Calculated properties

With r2SCAN, we obtain for Zr5NbC3 (C2/m) a net magnetic moment of 0.00 μB per atom.
With r2SCAN+rVV10 with HSE06 band edges, we obtain for orthorhombic SiS2 (010) grown on tetragonal AlGaAs2 (001) [zincblende (100)] a valence offset (film less substrate) of -2.41 eV and a conduction offset (film less substrate) of -0.281 eV.
With r2SCAN+rVV10, we obtain for a tetragonal ZrAl3 (101)/hexagonal Ta3AlC2 (0001) stack a work of separation of 4.03 J/m², a shortest distance across of 2.57 Å and a contact potential of -0.713 eV.
With r2SCAN+rVV10, we obtain for an orthorhombic Ni3B (011)/orthorhombic MgNb2O6 (110) stack a shortest distance across of 1.85 Å and an interface dipole of 0.217 eV.
With r2SCAN+rVV10 with HSE06 band edges, we obtain for TiNBr on In2Se3-tet (remark: unreliable, as it has next to no gap; this method failed a lab check: barrier for holes) a hole barrier from the lower sheet into the upper of 1.15 eV.
Calculations on a hexagonal Ti2AlC (0001)/hexagonal CaAgP (10-10) stack with r2SCAN+rVV10 yield a shortest distance across of 2.52 Å and an interface dipole of 1.38 eV.
With r2SCAN+rVV10, we obtain for a hexagonal InGaO3 (0001)/cubic SrTe (100) stack, lattice match 2 a work of separation of 0.502 J/m², a shortest distance across of 2.51 Å and an interface dipole of 1.48 eV.
Calculations on a cubic Pt (111)/hexagonal HfB2 (0001) stack with r2SCAN+rVV10 yield a work of separation of 6.41 J/m², a shortest distance across of 2.57 Å and a contact potential of 1.04 eV.
With r2SCAN+rVV10, we obtain for a hexagonal AlN (0001)B/SiC (111)A [F-43m] stack, lattice match 2 a work of separation of 7.19 J/m², a shortest distance across of 1.82 Å and an interface dipole of -1.69 eV.
Calculations on the (100) Nd2ScSi2 surface (P4/mbm) with r2SCAN yield a work function of 3.36 eV.
Calculations on the LaAlO3/SrGeO3 heterojunction (substrate: LSAT(001)) with a dielectric-dependent hybrid+SOC yield a hole barrier from the first layer into the second of 0.0871 eV, a theoretical first layer's gap of 5.45 eV and a theoretical second layer's gap of 2.34 eV.
With r2SCAN+rVV10, we obtain for a tetragonal ZnF2 (100)/orthorhombic Ba5Sb4 (100) stack, lattice match 2 a work of separation of 1.79 J/m², a shortest distance across of 2.44 Å and an interface dipole of 0.981 eV.
Calculations on a hexagonal NiAs (10-10)/monoclinic As2Te3 (001) stack with r2SCAN+rVV10 (remark: this method failed a lab check: work of separation) yield a work of separation of 0.590 J/m².
With r2SCAN+rVV10, we obtain for a rhombohedral PtCoO2 (0001)/orthorhombic CaZrO3 (010) stack (remark: this method failed a lab check: work of separation) a work of separation of 2.74 J/m².
Calculations on rhombohedral Ba2NF (10-14) grown on cubic TlCl (110) with r2SCAN+rVV10 with HSE06 band edges yield a valence offset (film less substrate) of 1.61 eV and a conduction offset (film less substrate) of 1.18 eV.
With r2SCAN, we obtain for an amorphous SiO2/HfO2 stack with an oxide layer whose cations are 75% scandium and 25% titanium (remark: a learned potential made the glass) a threshold shift of -0.134 V, an added thickness of 2.21 Å and an energy per cation from its crystalline oxide of 0.218 eV.